Calculated properties

We ran harmonic transition-state theory on RPBE//rev-vdW-DF2 on the reaction Rh(acac)(cod)* → Rh(cyclo[CCH2CH2CHCHCH2CH2CH])(acac)* + H* on Rh(211) (acac: acetylacetonate, cod: 1,5-cyclooctadiene) and found that its log10(kf/s⁻¹) at 200 °C is 11.3, its log10(kf/s⁻¹) at 300 °C is 11.7, its log10(kf/s⁻¹) at 400 °C is 12.0 and its log10 of the reaction probability per incident gas molecule at 300 °C is -5.6.

When the reaction Ir(cod)(Cp)* + O* → Ir(cod)* + cyclo[CH(O)CHCHCHCH]* on Ir(211) (cod: 1,5-cyclooctadiene) is calculated with harmonic transition-state theory on r2SCAN+rVV10//rev-vdW-DF2 (remark: the same calculation in rev-vdW-DF2 missed its lab check on barriers; an adsorbate's ring lies on the surface, and has nearly left its metal; the saddle is only one stage's, and another may be higher; the barrier may be far too high, as the path may not begin at the reactant's lowest pose; DFT didn't follow the whole path), the log₁₀(k1/s⁻¹), forward step, per site with θ = 1 for each adsorbed reactant, T = 200 °C is -17.7, the log₁₀(k1/s⁻¹), forward step, per site with θ = 1 for each adsorbed reactant, T = 300 °C is -12.5 and the log₁₀(k1/s⁻¹), forward step, per site with θ = 1 for each adsorbed reactant, T = 400 °C is -8.9.